First-principles data

At the RPBE//rev-vdW-DF2 level, HCOOH* → HCO* + OH* on C2H5/Ru(10-15) (C2H5 precoverage = 5.9 nm⁻²) (cell cross-section 1.35 nm^2) (remark: the layer rearranges into a higher form than its reference, and a lower one may exist; the layer has a lower arrangement that the search missed; the barrier may be too high, as the path starts above the reactants' lowest state; the search may have missed a lower arrangement of the layer; the reactant is unbound in this method, so this means little) shows an activation barrier from the adsorbed reactant of 0.90 eV. According to rev-vdW-DF2, the conversion of adsorbed Ir(chd) into adsorbed Ir(cyclo[CH2CHCHCHCHCH]) plus adsorbed H on iridium (211) (chd: 1,3-cyclohexadiene) (remark: this method missed its lab check; the barrier may be far too high, as the path may not begin at the reactant's lowest pose) has an activation barrier from the adsorbed reactant of 0.36 eV. According to r²SCAN+rVV10//rev-vdW-DF2, surface Co(CH2CHCH2)(CO)3 splitting into Co(CH2CHCH2)(CO)2 and CO, all adsorbed, on Co/Si-terminated CoSi(100) precovered with 15.4 H per nm² (cell cross-section 1.56 nm^2) (remark: the same calculation in rev-vdW-DF2 missed its lab check on clean surfaces' barriers; an adsorbed state may be short-lived; the slab's lower magnetic state isn't used) has an activation barrier from the adsorbed reactant of 0.49 eV. At the RPBE//rev-vdW-DF2 level, HCHO(a) → HCO(a) + H(a) on RuAl(110)-Al/Ru shows an activation barrier from the adsorbed reactant of 0.03 eV and an energy of the transition state relative to the gas-phase reactant of -0.87 eV. According to RPBE//rev-vdW-DF2, the reaction MoO2Cl2* → MoOCl2* + O* on Si-terminated tetragonal MoSi2(112) precovered with 5.6 I per nm² (1.24 nm² cell) (remark: the surface itself rearranges; the layer rearranges into a higher form than its reference, and a lower one may exist; the search may have missed a lower arrangement of the layer; the reactant is unbound in this method, so this means little) has an activation barrier from the adsorbed reactant of 0.54 eV. At the r²SCAN+rVV10//rev-vdW-DF2 level, splitting of Rh(CH2CHCH2)(CO)2* into Rh(CH2CHCH2)(CO)* and CO* on the (111) face of rhodium with preadsorbed hydrogen at 9.9 × 10¹⁴ cm⁻² (cell cross-section 1.01 nm^2) (remark: the same calculation in rev-vdW-DF2 missed its lab check on clean surfaces' barriers; the slab's lower magnetic state isn't used) shows an activation barrier from the adsorbed reactant of 0.16 eV, an energy of the transition state relative to the gas-phase reactant of -3.36 eV and an energy of the transition state less that on the clean surface, both relative to the gas of 0.18 eV. At the RPBE//rev-vdW-DF2 level, the reaction Ni(CH2CHCH2)2* → Ni(CH2CHCH2)(CH2CCH2)* + H* on Si-terminated NiSi2(111) precovered with 7.8 H per nm² (1.15 nm² cell) (remark: the layer rearranges into a higher form than its reference, and a lower one may exist; the barrier may be too low, as DFT didn't follow the whole path) shows an activation barrier from the adsorbed reactant of 1.41 eV, an energy of the transition state relative to the gas-phase reactant of 1.45 eV and an energy of the transition state less that on the clean surface, both relative to the gas of 1.56 eV. According to rev-vdW-DF2, the surface reaction Ni(CH2CHCH2)(CH2CHCH)_ads → Ni(CH2CHCH2)_ads + CH2CHCH_ads on NiAl(100), Al termination (remark: this method missed its lab check) has an activation barrier from the adsorbed reactant of 0.65 eV. According to r²SCAN+rVV10//rev-vdW-DF2, the reaction SiH2I2* → SiHI2* + H* on Si-terminated tetragonal WSi2(112) precovered with 6.4 Br per nm² (1.24 nm² cell) (remark: the same calculation in rev-vdW-DF2 missed its lab check on clean surfaces' barriers; the surface itself rearranges; the layer has a lower arrangement that the search missed; the layer rearranges into a higher form than its reference, and a lower one may exist) has an activation barrier from the adsorbed reactant of 1.87 eV. According to RPBE//rev-vdW-DF2, I transfer to the surface (SiH2I2* → SiH2I* + I*) on the Si-terminated Mo3Si(110) slab with a preadsorbed Br layer of 7.4 atoms nm⁻² (cell cross-section 1.35 nm^2) (remark: the layer rearranges into a higher form than its reference, and a lower one may exist; the reactant is unbound in this method, so this means little) has an activation barrier from the adsorbed reactant of 2.89 eV. At the r²SCAN+rVV10//rev-vdW-DF2 level, the reaction acac* → CH3CCHC(CH3)O* + O* on Al/Cu-terminated θ-CuAl2(101) (acac: acetylacetonate) (remark: the same calculation in rev-vdW-DF2 missed its lab check) shows an activation barrier from the adsorbed reactant of 0.46 eV. According to optB88-vdW//rev-vdW-DF2, the reaction Mo(CH2CHCH2)Cp(CO)2* → Mo(CH2CHCH)Cp(CO)2* + H* on Mo(110) precovered with 9.1 NH per nm² (cell cross-section 1.75 nm^2) (remark: the same calculation in rev-vdW-DF2 missed its lab check on clean surfaces' barriers; the layer has a lower arrangement that the search missed; the layer rearranges into a higher form than its reference, and a lower one may exist) has an activation barrier from the adsorbed reactant of 1.12 eV and an energy of the transition state relative to the gas-phase reactant of -1.58 eV. At the optB88-vdW//rev-vdW-DF2 level, CCHCH2CHCCH2CH2CO* dissociation to CCHCH2CHCCHCH2CO* + H* at the (111) surface of platinum (remark: the same calculation in rev-vdW-DF2 missed its lab check) shows an activation barrier from the adsorbed reactant of 1.14 eV. According to r²SCAN+rVV10//rev-vdW-DF2, the reaction Al(CH3O)I2* → AlI2* + CH3O* on Al-terminated D023-ZrAl3(110) (remark: the same calculation in rev-vdW-DF2 missed its lab check) has an activation barrier from the adsorbed reactant of 0.83 eV and an energy of the transition state relative to the gas-phase reactant of -2.36 eV. According to rev-vdW-DF2, loss of one Cl from SiCl2OC(CH3)(CHC(CH3)(O))* to form SiClOC(CH3)(CHC(CH3)(O))* and Cl* on mixed Co/Si-terminated CoSi2(110) (remark: this method missed its lab check) has an activation barrier from the adsorbed reactant of 0.22 eV. According to optB88-vdW//rev-vdW-DF2, CH2CNHCH* dissociation to CH2CNHC* + H* at the (111) surface of nickel (remark: the same calculation in rev-vdW-DF2 missed its lab check) has an activation barrier from the adsorbed reactant of 0.82 eV. At the RPBE//rev-vdW-DF2 level, SiH3Cl(a) → SiH2Cl(a) + H(a) on Ti5Si3(0001)-Si/Ti (remark: the program warned about an electronic state; the saddle has no imaginary mode on a rigid slab; the barrier may be too low, as DFT didn't follow the whole path; it probably has a faster way to split) shows an activation barrier from the adsorbed reactant of 0.37 eV. According to RPBE//rev-vdW-DF2, the reaction Cu(hfac)2* → Cu(hfac)* + hfac* on Al/Cu-terminated η2-CuAl(001) (axes b < c < a) (hfac: hexafluoroacetylacetonate) (remark: it probably has a faster way to split; an earlier saddle may be higher) has an activation barrier from the adsorbed reactant of 0.13 eV and an energy of the transition state relative to the gas-phase reactant of -2.50 eV. According to RPBE//rev-vdW-DF2, the surface reaction SiF4* → SiF3* + F* over ZrSi2(021), Si-terminated, axes c < a < b (remark: DFT didn't follow the whole path) has an activation barrier from the adsorbed reactant of 0.59 eV and an energy of the transition state relative to the gas-phase reactant of 0.67 eV. According to optB88-vdW//rev-vdW-DF2, the reaction Si2H6* → 2 SiH3* on Ni/Si-terminated NiSi(111) precovered with 1.9 dmap per nm² (1.54 nm² cell, dmap: 1-dimethylamino-2-propoxide) (remark: the same calculation in rev-vdW-DF2 missed its lab check on clean surfaces' barriers; an adsorbed state may be short-lived; the layer has a lower arrangement that the search missed) has an activation barrier from the adsorbed reactant of 0.55 eV. At the r²SCAN+rVV10//rev-vdW-DF2 level, the reaction AlCl* → Al* + Cl* on Al/Rh-terminated RhAl(110) precovered with 4.9 AlCl per nm² (cell cross-section 1.01 nm^2) (remark: the same calculation in rev-vdW-DF2 missed its lab check on clean surfaces' barriers; the barrier may be too high, as the path starts above the reactants' lowest state) shows an activation barrier from the adsorbed reactant of 1.86 eV and an energy of the transition state less that on the clean surface, both relative to the gas of 0.90 eV. At the rev-vdW-DF2 level, the reaction cyclo[CH(SiH2)CHCHCHCH]* → cyclo[CH(SiH)CHCHCHCH]* + H* on Si-terminated Mo5Si3(110) (remark: this method missed its lab check) shows an activation barrier from the adsorbed reactant of 0.52 eV. According to rev-vdW-DF2, the surface reaction CH3C(CH3)NCHCH_ads → CH3C(CH3)N_ads + C2H2_ads on Ni2Al3(10-11), Al termination (remark: this method missed its lab check) has an activation barrier from the adsorbed reactant of 0.93 eV. At the r²SCAN+rVV10//rev-vdW-DF2 level, the reaction Ti(C6H6)2* → Ti(cyclo[CCHCHCHCHCH])(C6H6)* + H* on Si-terminated C54-TiSi2(111) precovered with 7.7 CH3 per nm² (cell cross-section 1.82 nm^2) (remark: the same calculation in rev-vdW-DF2 missed its lab check on clean surfaces' barriers; the surface itself rearranges; the layer rearranges into a higher form than its reference, and a lower one may exist; the barrier may be too low, as DFT didn't follow the whole path) shows an activation barrier from the adsorbed reactant of 2.39 eV and an energy of the transition state relative to the gas-phase reactant of 1.79 eV.